Simulation summary

Within PBEsol+D3(BJ), AlIn2As3 (P3m1, #156) is found to have a heat of formation of -0.2 eV per atom.

Within optB86b-vdW, Cd3HgS2Te2 (R3m) (remark: doubtful: it includes the strain energy of another functional's geometry) is found to have a heat of formation of -0.4 eV per atom.

Ni2YMgSi2 (P-3m1, #164) was studied in PBEsol, where its heat of formation equals -0.7 eV per atom.

Cs2TeICl5 (I4mm, #107) was studied in r2SCAN, where its heat of formation equals -1.4 eV per atom.